DFT results

Formula	Case	Functional	Remark	Result
V_O filled by one H in amorphous In-Zn-O, In:Zn = 1:5	mean over sites, Fermi level at the conduction band minimum, against ½O2 and ½H2	HSE06	a learned potential made the glass; not checked against measurements; some of its traps are shallow in r2SCAN, and may ionise in a larger cell	E_f (q = -1) 4.50 eV
NH2NH on Cl-precovered Mo(110) (8.9 Cl/nm²)	1.12 nm² surface supercell	optB88-vdW//rev-vdW-DF2	the same calculation in rev-vdW-DF2 missed its lab check on clean surfaces; the layer rearranges into a higher form than its reference, and a lower one may exist	formation energy relative to NH3(g) and H2(g) 1.15 eV; adsorption energy difference from the bare surface (positive if weaker) 1.55 eV
amorphous Al2O3 with 7.2 OH per nm²	C atom (bonded to 3 H and C; C-C 1.49 Å) of intact adsorbed acetone, coverage 0.90 per nm²	r2SCAN+rVV10	one small patch, and a learned potential made the glass; the surface is metastable, as it has a lower form	interatomic distance between bonded C and H atoms 1.09 angstrom; z − z(top heavy atom of the adsorbate-free surface) 2.2 angstrom
methyl-terminated OSG (SiCOH) with Me/Si ≈ 0.33 (Si30C10O55H30 cell)	reaction Si-CH3 + HCl → Si-Cl + CH4 of one molecule with one Si-CH3 bond, lowest obtained in a survey of bonds of the same type	rev-vdW-DF2 on r2SCAN+rVV10 geometries	the same calculation in r2SCAN+rVV10 missed its lab check on reaction energies; the glass is a bond-switching model	ΔE_rxn (vs. free molecule + empty glass, by-product removed to the gas phase, negative = favourable) -0.95 eV
gas-phase dissociative ionization e⁻ + Pt(MeCp)Me2 → Pt(MeCp)Me⁺ + CH3 + 2 e⁻	-	ωB97M-V//ωB97X-D3(BJ)	not checked against measurements	thermodynamic energy threshold E_thr at 0 K 9.41 eV
gas-phase ion-pair process e⁻ + Zr(OH)2 → Zr(OH)⁺ + OH⁻ + e⁻	-	PBE0-D3(BJ)//ωB97X-D3(BJ)	not checked against measurements; a ground state's spin is unsure	thermodynamic energy threshold E_thr at 0 K 9.91 eV
gas-phase reaction [BiCl3]2 → 2 BiCl3	-	a collision-limit estimate on r2SCAN-D4//PBE0-D3(BJ)	not checked against measurements	upper limit of log10 k∞ (k∞ in s⁻¹) at 200 °C 12.8
otherwise clean Si(001)-2×1, with its top layer of Ge	reaction SiH2CH3* → SiH(CH3)* + H* (decomposition of an adsorbed fragment; the group's H moves to a surface Ge atom that is three or more bonds from its site, and its Si atom bonds to a surface Ge atom that is two bonds from its site) at the two atoms of one dimer (Ge-SiH2CH3 and Ge-H), 2.36 nm² cell	r2SCAN+rVV10	a state with two lone dangling bonds may have a lower, spin-polarized form	d_H-Ge (new bond, final state) 1.54 angstrom; d_Si-Ge (new bond, final state) 2.45 angstrom